According to PBEsol+D3, AgAuAl2O4 [P-6m2] (+2% [0001] uniaxial strain) has a cell volume per atom of 11.1 Å³/atom.